1. cubic silicon (Fd-3m, no. 227), interstitial Mg at the perfect screw dislocation, Burgers vector 1/2⟨110⟩, line along ⟨110⟩, core structure: glide set, reconstructed with a double period, one defect per 15.4 Å of line: r2SCAN meta-GGA (remark: an electronic state is unsure) d_min(Mg–X) in bulk, X = any neighboring atom, charge state +2 2.50 Å, q_Löwdin(Mg), bulk, defect charge +2 1.61 e